DFT results

Formula	Case	Functional	Remark	Transition level above valence band of amorphous ZrO2 (+2/0) [eV]
an O vacancy near the interface of amorphous ZrO2 on amorphous Al2O3	3.2 Å into the amorphous ZrO2 from interface 1, at a site bonded to 3 Zr	TASK	one site in one model; the glass itself may hold the carrier; a lower structure may be missing; the same calculation in HSE06 missed its lab check	4.05